DFT results

According to r2SCAN meta-GGA, trigonal Al2TeO6 (No. 162) has a formation energy of -2.29 eV atom⁻¹.
At the r2SCAN meta-GGA level, orthorhombic Cu3VSe2S2 (No. 35) shows a formation energy of -0.65 eV atom⁻¹.
At the r²SCAN+rVV10 level, monoclinic RbAgZnTe2 (No. 14) shows a formation energy of -0.66 eV atom⁻¹.
According to r²SCAN+rVV10, trigonal NaBaC8 (No. 156) has a formation energy of -0.01 eV atom⁻¹.
At the r2SCAN meta-GGA level, orthorhombic Ba2BiSbAs (No. 44) shows a formation energy of -1.01 eV atom⁻¹.
According to r2SCAN meta-GGA, hexagonal BaPt2 (No. 191) has a formation energy of -0.85 eV atom⁻¹.
At the r²SCAN+rVV10 level, orthorhombic Au2S (No. 57) shows a formation energy of -0.04 eV atom⁻¹.
According to r2SCAN meta-GGA, hexagonal V2Be3B (No. 194) has a formation energy of -0.35 eV atom⁻¹.